DFT results

With HSE06, we obtain for ilmenite NiTiO3 [R-3] (remark: with a line 83% as strong at 539 cm⁻¹) a position of the strongest IR peak (HSE06) of 306 cm⁻¹.
With SCAN, we obtain for PtIrO$_2$ [R-3m, no. 166] a mean atomic volume of 12 Å^3/atom.